DFT results

We ran B3LYP on wurtzite ZnO (P6_3mc, No. 186) and found that its calculated least direct gap is 2.78 eV, its density is 5.51 g/cm³ and its energy above competing phases is -1030 meV/atom. As measured, it has a band gap of 3.37 eV (wurtzite) and a density of 5.675 g/cm³ (zincite, at STP).
When the La2AgIn3(01-12) surface (P3m1, No. 156) is calculated with r2SCAN, the surface energy is 0.89 J/m2.
We ran r2SCAN, against HSE06's band edges on Na on Ca's site in Ca2Ga2O5 (Ima2) and found that its defect's acceptor level, above the valence-band top is 0.80 eV and its defect's deepest level, from the nearer band edge is 0.80 eV.
We ran learned potential, on a structure that it relaxed and DFT didn't on the (110) surface of AgCuAl2Te4 (I-4) (slab: large) and found that its adsorption energy of CO by a learned potential, on a structure that it relaxed and DFT didn't is -0.68 eV.
When Zn16NbW7O32 (C2, No. 5) is calculated with r2SCAN+U, the shear modulus is 45 GPa and the Young's modulus is 116 GPa.
We ran r2SCAN on the ScPt2In7(100) surface (I4/mmm, No. 139) and found that its surface energy is 0.90 J/m2.
We ran r2SCAN on a H interstitial in beta-Ta3Ge and found that its binding energy of one added H atom is 0.41 eV, its volume that one added H atom takes up is 2.0 Å³ and its change of the cell's net moment with one H atom added is 0.00 μB.
When Cu3Co9O16 (C222, No. 21) is calculated with r2SCAN+U, the net moment is 0.00 μB/atom.
We ran r2SCAN on the (110) surface of Ba7Fe7F34 (C2/m) and found that its surface energy is 0.50 J/m2.
When Sc8FeCu2 (C2/m, No. 12) is calculated with revTPSS, the density is 4.21 g/cm³ and the states at Fermi level is 0.53 per eV per atom.
When SrY2S4 (Pnma, No. 62) is calculated with r2SCAN, the shear modulus is 34 GPa and the Young's modulus is 87 GPa.
We ran r2SCAN+rVV10 on LiYGe (F-43m) and found that its shear modulus is 26 GPa and its Young's modulus is 66 GPa.
When the (102) surface of Zr4PdCd (P4/mmm) is calculated with r2SCAN, the surface energy is 1.72 J/m2.
We ran a hydrogen-like model (on r2SCAN+rVV10's band mass) on a Mg-on-Ga substitution in InGa4Sb5 (R3m, No. 160) (remark: a hydrogen-like estimate) and found that its defect's acceptor level, above the valence-band top is 0.02 eV and its defect's deepest level, from the nearer band edge is 0.02 eV.
When the CrB-type NbB(010) surface (Cmcm, No. 63) is calculated with r2SCAN, the surface energy is 3.45 J/m2.
We ran r2SCAN on the (30-31) surface of ThCd3 (P63/mmc) (remark: perhaps lowered by a distortion) and found that its surface energy is 0.99 J/m2.